Computed values

- zinc-blende BN, C_B-C_N, charge +1, spin 1/2, about Cs symmetry, nucleus: N with 4 B at 1.55 to 1.59 Å, 2.52 Å from the atom with the most spin, mean of 2 alike: hybrid DFT (HSE06) isotropic ¹⁴N hfcc 5.42 MHz, ¹⁴N dipolar HFCC A_dip (A∥ = A_iso + 2A_dip) 3.61 MHz, e²Qq/h (¹⁴N) 0.45 MHz, quadrupolar asymmetry parameter ηQ 0.18, Voronoi spin population of the atom 0.057 electrons, spin-up minus spin-down s occupation in the atom's PAW sphere 0.003 electrons
- wurtzite AlN (space group P63mc), Ge_Al-Zr_Al, charge +1, spin 1/2, about Cs symmetry, nucleus: N with 1 Ge at 1.89 Å and 3 Al at 1.91 to 1.93 Å, 5.02 Å from the atom with the most spin: r²SCAN on HSE06 geometries (remark: this charge is never the stable one; in a test radical the isotropic part was over 25% off the all-electron value) isotropic ¹⁴N hfcc 7.51 MHz, ¹⁴N dipolar HFCC A_dip (A∥ = A_iso + 2A_dip) 0.49 MHz